First-principles data

With PBEsol, we obtain for WAu5 (Cmmm) (on the lattice of WIr5) a DOS within ~0.2 eV of EF of 0.897 states/eV per atom.

Calculations on CuNbAl2 (P4/mmm) with r2SCAN yield a ρ(300 K) of 7.8 μΩ·cm.